{"compound": "gas-phase reaction AlF3 + HCOOH → Al(HCOO)F2 + HF", "method": "transition-state theory with Eckart tunneling on r2SCAN-D4//ωB97X-D3(BJ)", "remark": "the same calculation in ωB97M-V missed its lab check on rates; overstated, as the saddle lies below the reactants; the pair may be trapped as a complex", "log10 of the rate constant in cm³ molecule⁻¹ s⁻¹ (100 °C, high-pressure limit)": -9.4, "log10 of the rate constant in cm³ molecule⁻¹ s⁻¹ (200 °C, high-pressure limit)": -9.4, "log10 of the rate constant in cm³ molecule⁻¹ s⁻¹ (300 °C, high-pressure limit)": -9.7, "log10 of the rate constant in cm³ molecule⁻¹ s⁻¹ (400 °C, high-pressure limit)": -10.1}
{"compound": "MoI4 + Si2H6 → MoHI3 + SiH3SiH2I (gas-phase ligand exchange)", "method": "transition-state theory with Eckart tunneling on ωB97M-V//ωB97X-D3(BJ) (ωB97X-V for some structures)", "remark": "not checked against measurements", "log10 of the rate constant in cm³ molecule⁻¹ s⁻¹ (100 °C, high-pressure limit)": -24.7, "log10 of the rate constant in cm³ molecule⁻¹ s⁻¹ (200 °C, high-pressure limit)": -22.4, "log10 of the rate constant in cm³ molecule⁻¹ s⁻¹ (300 °C, high-pressure limit)": -21.0, "log10 of the rate constant in cm³ molecule⁻¹ s⁻¹ (400 °C, high-pressure limit)": -19.9}
{"compound": "gas-phase reaction SiCl3(CH2CH2CH3) + Si(O)(OSiH3)3 → SiCl3(CH2CH2CH2) + Si(OH)(OSiH3)3", "system": "second reactant: a molecular model of a non-bridging oxygen, which is an Si-O radical; surface modeled: silica", "method": "transition-state theory with Eckart tunneling on r2SCAN-D4//ωB97X-D3(BJ)", "remark": "not checked against measurements; overstated, as the saddle lies below the reactants", "log10 of the rate constant in cm³ molecule⁻¹ s⁻¹ (100 °C, high-pressure limit)": -12.9, "log10 of the rate constant in cm³ molecule⁻¹ s⁻¹ (200 °C, high-pressure limit)": -13.9, "log10 of the rate constant in cm³ molecule⁻¹ s⁻¹ (300 °C, high-pressure limit)": -14.5, "log10 of the rate constant in cm³ molecule⁻¹ s⁻¹ (400 °C, high-pressure limit)": -14.9}
{"compound": "SiH(CH3)2 + H2O abstraction channel of the gas-phase SiH2(CH3)2 + OH reaction", "method": "transition-state theory with Eckart tunneling on CCSD(T)//ωB97X-D3(BJ)", "remark": "this method's rates of abstraction were about tenfold off measurements; overstated, as the saddle lies below the reactants", "log10 of the rate constant in cm³ molecule⁻¹ s⁻¹ (100 °C, high-pressure limit)": -11.0, "log10 of the rate constant in cm³ molecule⁻¹ s⁻¹ (200 °C, high-pressure limit)": -11.0, "log10 of the rate constant in cm³ molecule⁻¹ s⁻¹ (300 °C, high-pressure limit)": -11.1, "log10 of the rate constant in cm³ molecule⁻¹ s⁻¹ (400 °C, high-pressure limit)": -11.1}